Crystal  Space group  Method  Formation enthalpy [eV per atom]
LaAg2Al3  P6/mmm  DFT (PBE)  -0.4